Simulation summary

Crystal; Symmetry; Case; Functional; Result
monoclinic Ga3Y5Ge; Cm; -; DFT (PBEsol); energy of formation -0.7 eV per atom
Mg3HfIn4; C2/m; Zn substituting for Mg (next to 4 Hf and 8 In), 1 in 12; DFT (PBEsol); "lattice constant a 6.245 Å; lattice constant b 6.236 Å; lattice constant c 9.309 Å; mean distance from the doped site to its 12 nearest neighbours 3.065 Å; change in volume per atom -0.993 %"